We ran r2SCAN+U on CaVF6 (#2) and found that its C45 is 0.2 GPa, its C46 is -7.4 GPa and its C56 is -13.6 GPa.

When Y4Sb2AsS (#10) is calculated with r2SCAN+rVV10, the C44 is 66.8 GPa, the C55 is 66.8 GPa, the C66 is 48.9 GPa, the C15 is -20.1 GPa, the C25 is 19.2 GPa and the C35 is -0.3 GPa.

When Mg4P6ON12 (I-43m) is calculated with r2SCAN, the C11 is 249 GPa, the C12 is 108 GPa and the C44 is 101 GPa.

When Na2SbF5 (P212121) is calculated with r2SCAN, the C44 is 10.2 GPa, the C55 is 13.5 GPa and the C66 is 15.2 GPa.

We ran r2SCAN on LaPd2Al5 (Immm) and found that its C11 is 173 GPa, its C12 is 72.2 GPa, its C13 is 49.8 GPa, its C22 is 171 GPa, its C23 is 77.0 GPa and its C33 is 172 GPa.

When RhGa2Al (#63) is calculated with r2SCAN, the C11 is 106 GPa, the C12 is 110 GPa, the C13 is 98.7 GPa, the C22 is 287 GPa, the C23 is 92.1 GPa and the C33 is 198 GPa.

When alpha-CuAlCl4 is calculated with r2SCAN, the C11 is 21.0 GPa, the C12 is 6.6 GPa, the C13 is 14.8 GPa, the C33 is 29.8 GPa, the C44 is 12.9 GPa and the C66 is 5.9 GPa.

We ran r2SCAN on Ni5RuPt4 (#123) and found that its C11 is 407 GPa, its C12 is 152 GPa, its C13 is 196 GPa, its C33 is 313 GPa, its C44 is 140 GPa and its C66 is 87.5 GPa.

When V2Ni9Cu (#123) is calculated with r2SCAN, the C11 is 307 GPa, the C12 is 192 GPa, the C13 is 188 GPa, the C33 is 308 GPa, the C44 is 145 GPa and the C66 is 146 GPa.

We ran r2SCAN+rVV10 on La2Ir (P-3m1) and found that its C11 is 73.6 GPa, its C12 is 29.3 GPa, its C13 is 15.1 GPa, its C33 is 24.1 GPa, its C44 is 5.5 GPa and its C14 is -3.6 GPa.

We ran r2SCAN+rVV10 on Sr2YScSe4 (#10) and found that its C11 is 115 GPa, its C12 is 31.2 GPa, its C13 is 46.3 GPa, its C22 is 115 GPa, its C23 is 46.9 GPa and its C33 is 107 GPa.

When Co6CuGa5 (#71) is calculated with r2SCAN, the C11 is 306 GPa, the C12 is 128 GPa, the C13 is 57.5 GPa, the C22 is 206 GPa, the C23 is 126 GPa and the C33 is 297 GPa.